Calculated properties

[binary-encounter-Bethe (BEB) theory on Hartree-Fock orbitals with an ωB97M-V threshold] gaseous ZnMeCl, name: chloro(methyl)zinc (remark: this method missed its lab check): maximum total electron-impact ionization cross section = 8.83 Å²
[harmonic transition-state theory on rev-vdW-DF2] the reaction RuCl2(CO)3* → RuCl(CO)3* + Cl* on Ru(0001) precovered with 23.6 B per nm², 1.02 nm² cell (remark: this method missed its lab check on clean surfaces' barriers; the surface itself rearranges; the layer has a lower arrangement that the search missed; the saddle has no imaginary mode on a rigid slab; the search may have missed a lower arrangement of the layer; may be too fast, as any rise to the separated fragments isn't counted; further bonds break past the saddle): lg(k_fwd/s⁻¹) at 200 °C = 10.3, lg(k_fwd/s⁻¹) at 300 °C = 10.8, lg(k_fwd/s⁻¹) at 400 °C = 11.1
[r2SCAN+rVV10] borophosphosilicate glass with three B and two P to 14 Si (modelled as Si28B6P4O75), reaction P-O + CH3OH → P-OCH3 + H-O of one molecule with one P-O bond, at one 1.57 Å bond picked for a low product, with the attacked P bonded to 4 O, and the leaving O to 1 P and 1 Si at an angle of 151° to the bond, in the product (remark: the glass is a bond-switching model): atoms-in-molecules (AIM) charge on the P undergoing attack = 3.77 e, leaving O Bader charge = -1.51 e, Bader effective charge of the O atom originating from the molecule = -1.35 e, net Bader charge on the transferring H = 0.70 e
[one-shot HSE06 on r2SCAN+rVV10 orbitals and geometries] vacuum-separated ZrO2 (-111) slab containing 6 cation layers and constructed from the monoclinic structure (space group P21/c), clean, co-doped with 1 Ta_Zr + 1 N_O per 44 Å² cell in the outermost cation layer (remark: not checked against measurements; the k-mesh can miss a band edge): vacuum level on the side nearer the dopants minus the valence band edge energy = 7.39 eV, far-side ionization potential (IP) = 7.59 eV, surface electron affinity on the side of the slab closer to the dopants = 2.37 eV, χ (surface far from the dopants) = 2.57 eV, theoretical bandgap (counting any surface states) = 5.02 eV
[DFT (PBEsol)] NH2/H-terminated GaN(10-10) (one NH2 on each surface Ga, one H on each surface N), band of the antisymmetric Si-C stretch of CH3 bonded to Si (mixed with the rock of CH3 bonded to Si; 2 modes per cell) at the reacting site after the step N-H* + SiMe3(NMe2) → N-SiMe3* + HNMe2, cell area 1.0 nm² (remark: not checked against measurements; another conformer than in r2SCAN+rVV10; the product may have lower forms; rough, from few k-points): absolute IR intensity A per cell (E ∥ surface, both directions summed) = 13 km/mol
[B3LYP-D4/C-PCM] aqueous cleavage of the Ge-O bond of GeH(GeH3)2-OH (a cluster model of germanium) by water, 3 additional explicit water molecules, pure water, associative mechanism (remark: this method missed its lab check): free energy rise between the two structures that determine the ωB97M-V barrier (25 °C) = 92.4 kJ mol⁻¹
[RPBE//rev-vdW-DF2] H2O* → OH* + H* on Rh(211) precovered with 1.7 hfac nm⁻², 1.78 nm² cell, hfac: hexafluoroacetylacetonate (remark: the layer rearranges into a lower form than its reference; the layer has a lower arrangement that the search missed; counts from the reactant's rearranged layer; the search may have missed a lower arrangement of the layer): intrinsic activation energy of the surface step, from the adsorbed reactant = 1.11 eV
[rev-vdW-DF2] OH-terminated α-Al2O3(0001) with 15.3 bridging OH nm⁻², band of the C-C stretch of CH2 bonded to C and Ru (mixed with the C-C stretch of CH3 bonded to C; the lower in wavenumber of 2 such; one mode per cell) at the reacting site after the step Ru(dmbd)(CO)3 → Ru(dmbd)(CO)2* + CO (dmbd = 2,3-dimethylbutadiene), cell area 1.4 nm² (remark: such values missed their lab check in r2SCAN+rVV10; the product may have lower forms): harmonic wavenumber = 1254 cm-1
[HSE06 on r2SCAN geometries] amorphous In-Ga mixed oxide with a molar In-to-Ga ratio of 1:1, O atom (bonded to 2 In and 2 Ga; 3.03 Å from the defect) at an O vacancy (charge +2; the missing O was bonded to 3 Ga; nearest metals Ga at 2.2 Å, Ga at 2.2 Å, Ga at 2.8 Å, Ga at 2.9 Å and Ga at 3.5 Å) (remark: such values missed their lab check; a learned potential made the glass): ¹⁷O quadrupole coupling constant (C_Q) = 3.37 MHz
[r2SCAN meta-GGA] single Ar atom inserted into amorphous Ta2N, mean over cells, most stable site half filled in equilibrium with ideal Ar gas (remark: not checked against measurements; the glass itself settled at a site, which makes this unsure; a most stable site has a host atom moved to another place, and a lower one may have been missed; a site's energy may be too low, if the glass itself settled; a learned potential made the glass): log10 gas pressure (bar, 25 °C) = 65.1, log10 gas pressure (bar, 100 °C) = 53.3, log10 gas pressure (bar, 400 °C) = 32.4
[r2SCAN meta-GGA] am-Ga2O3, O atom (bonded to 3 Ga; 2.55 Å from the defect) (the higher in coupling of 2 such) at an O vacancy holding one H (charge +1; as H on metal; the missing O was bonded to 3 Ga; nearest metals Ga at 1.9 Å, Ga at 2.1 Å, Ga at 2.1 Å, Ga at 3.0 Å and Ga at 3.2 Å) (remark: such values missed their lab check; a learned potential made the glass; the sign means little, as η is near 1): ¹⁷O quadrupole coupling constant (C_Q) = 5.16 MHz, asymmetry parameter of the nuclear quadrupole interaction = 0.90
[DFT (PBEsol)] W_4/C54-TiSi2(001) (bare), lowest total energy among the structures sampled, no cluster-surface reaction (remark: the same calculation in r2SCAN+rVV10 missed its lab check; rests on an intact structure that is metastable against reacting with the surface; the thin slab distorts; the surface is metastable, as it has a lower form): Eb/n relative to isolated adatoms (positive = attractive) = 1.37 eV, energy required to detach a single atom from the cluster onto the bare surface as an isolated adatom = 2.25 eV, formation energy per atom with respect to bulk metal = 1.76 eV, Eb = (E_slab + n E_atom − E_cluster/slab)/n = 7.39 eV, splitting energy into 2-atom + 2-atom adsorbed clusters = 2.71 eV
[detailed balance with unit sticking on optB88-vdW//rev-vdW-DF2] SiCl3I* on NiSi(010) (Ni/Si termination, cell with b < a < c) (remark: the same calculation in rev-vdW-DF2 missed its lab check on binding energies): lg(k_des/s⁻¹) at T = 200 °C = 9.8, lg(k_des/s⁻¹) at T = 300 °C = 10.9, lg(k_des/s⁻¹) at T = 400 °C = 11.6
[RPBE] Cr at the Σ11 (113)[1-10] symmetric tilt grain boundary in fcc Cu, one solute atom per 0.85 nm² (remark: only its sign in r2SCAN was checked against measurements): Rice-Wang change in work of separation per solute atom, solute at its most stable site on either fracture surface (negative if embrittling) = 0.21 eV
[HSE06 on r2SCAN+rVV10 geometries] wurtzite GaN alloyed with Mg and Sn at 8.33% and 8.33% of the cation sites, respectively, fully relaxed, single Ga40Mg4Sn4N48 SQS (remark: this method missed its lab check): theoretical bandgap (counting any defect levels) = 2.52 eV
[r2SCAN meta-GGA] P on Si's site with added H near the interface of nitrided SiO2 on the polar faces of 4H-SiC, nitrided SiO2/4H-SiC interface 1 (Si face, (0001)), 5.8 Å into the 4H-SiC (remark: one site in one model; the passivant doesn't stay bonded at the defect; not checked against measurements): ΔEb (positive if bound) with respect to H_i 4.9 Å deep in the 4H-SiC, EF = E_VBM(4H-SiC) = -0.37 eV
[r2SCAN molecular dynamics] bare (0001) surface of β-Si3N4 in a reconstructed form, one impact of a neutral 35 eV Ar atom, normal impact, 0.1 Å off the highest Si site, straight-line path 0.10 Å from an Si 0.6 Å beneath the top and 1.66 Å from an N at the top, slab temperature 0 K, depth zero at the host's top atom, positive beneath and negative above it (remark: one trajectory, not a mean): potential energy change at 1 fs = -0.02 eV, potential energy change at 6 fs = 0.06 eV, potential energy change at 11 fs = 0.81 eV, potential energy change at 16.2 fs = 4.69 eV, potential energy change at 22.2 fs = 19.59 eV, potential energy change at 23.5 fs = 18.71 eV
[r2SCAN ΔSCF on HSE06 geometries] SiO2 on GaN(1-100), Si atom (bonded to 1 H at 1.44 Å and 3 O at 1.59 to 1.60 Å; bonded to the added H; 1.9 Å into the amorphous SiO2 from the interface) at an N vacancy with added 2 H (charge 0; spin moment 1 μB; 0.3 Å into the amorphous SiO2 from the interface) in a stack (remark: atoms' shifts narrowly missed their lab check; one small model of the interface; the mean of any spin-split line; atoms move off their sites; a lower structure may be missing; the frozen core made Si's shifts 12% too large in test molecules): Si 2p binding energy shift relative to the average inside the defect-free amorphous SiO2 = -0.90 eV
[r2SCAN on r2SCAN+rVV10 geometries] pristine MgO (100) facet, C atom (in a molecule with no bond to the surface; bonded to 3 H and Si; one of 6 alike) of intact adsorbed SiMe3(NHSiMe3), θ = 0.71 nm⁻²: initial-state Bader charge of C (no core hole) = -0.68 e, Bader atomic charge q(C) in the core-hole final state, hole charge counted = -1.40 e, extra electrons in the adsorbate's Bader volumes with the core hole relative to the ground state (overestimate of charge transfer) = 0.09, difference between the highest and lowest initial-state C 1s shifts of like atoms = 0.08 eV
[PBEsol on r2SCAN geometries] Ta5N6 (P63/mcm, #193), manganese replacing tantalum, energetically preferred site among the inequivalent ones (remark: a structure wasn't relaxed in its final electronic state): μ(Mn) = 3.68 μB
[HSE06 hybrid DFT] o-HfO2 (Pca21, #29), scandium replacing hafnium complexed with fluorine replacing oxygen, lowest-energy configuration for each charge state (remark: not checked against measurements): Ω_rel at q = 0 = 0.4 Å3, rate of change of formation energy with (001) in-plane biaxial tensile strain at charge 0 = 6 meV/%, strain derivative of the defect formation energy under uniaxial tension along [100], charge state 0 = 3 meV/%
[DD-PBE0 on HSE06 geometries] α-quartz SiO2, magnesium replacing silicon complexed with hafnium replacing silicon, charge -1, spin 1/2, about C1 symmetry, nucleus: Mg with 4 O at 1.83 to 2.03 Å, part of the defect, 2.03 Å from the atom with the most spin (remark: HSE06, which gave the structure, may spread the hole too far; the isotropic part lacks core polarization): ²⁵Mg Fermi contact term a_iso = 3.38 MHz, ²⁵Mg axial hyperfine parameter b (A∥ = a + 2b) = -0.32 MHz
[RPBE ΔSCF on r2SCAN+rVV10 geometries] bare θ-TaN(0001), ending in Ta, O atom (in C2H3O; bonded to C, and to 3 Ta of the surface) of reacted acetic acid (split into C2H3O (on Ta), O (on Ta) and H (on Ta)), θ = 1.12 nm⁻² (remark: not checked against measurements; the surface is metastable, as it has a lower form; other products may be lower): ΔBE(O 1s) vs. O bonded to C in AcOH(g) (adsorbate-free surface work function Φ added) = -0.87 eV
[PBEsol on r2SCAN+rVV10 geometries] slab model of the orthorhombic Pca21 Hf0.5Zr0.5O2 (001) surface (free-standing, 6 cation layers), P along c, Hf/Zr alternating planes, 1×2, +P face capped with 2 OH⁻ and −P face with 2 H⁺, 2×Nd_Hf and 1×V_O per 53 Å² cell, dopants in the topmost cation layer at the OH⁻-capped +P face (remark: not checked against measurements; includes a lasting rearrangement of the host): neodymium dissolution energy (hexagonal Nd2O3 in, monoclinic HfO2 out) = -0.581 eV per Nd